rev-vdW-DF2//r2SCAN+rVV10 run on hydroxylated α-quartz SiO2(10-10) with 7.6 vicinal silanols nm⁻², etch step (*O)2SiF2 + HF(g) → (*O)SiF3 + *OH (HF breaking the Si-O back bond, with a neighbouring group of the surface as the proton's relay; once the site has reacted with 1 HF), supercell cross-section 1.31 nm² (remark: not checked against measurements) finished: adsorption energy of the pre-reaction complex (negative if exothermic) = -0.72 eV, energy of the product state with respect to the non-interacting reactants = -0.44 eV, reaction energy ΔE at the best site identified (product minus isolated reactants) = -0.56 eV